Calculated properties

compound & system & theory & remark & d$_{min}$(Mn–Sb), q = -1 [Å] & off-centre displacement of the Mn atom at charge -1 [Å] \\
\hline
InSb (indium monoantimonide) & Mn atom occupying an In lattice site & DD-RSH-CAM & this charge state isn't settled & 2.76 & 0.09 \\